With DFT (r2SCAN), we obtain for an In atom (bonded to 5 O; 3.54 Å from the defect) at interstitial H (charge +1; as a hydroxyl; nearest metals Zn at 2.4 Å, In at 2.5 Å, Zn at 2.8 Å, Zn at 2.9 Å and Ga at 3.2 Å) in low-density a-InGaZnO4 (ρ = 4.75 g/cm³) (remark: such values missed their lab check, which had only other elements; a learned potential made the glass; includes a lasting rearrangement of the glass) a C_Q (e²qQ/h) of ¹¹⁵In of -85 MHz and a η_Q of 0.46.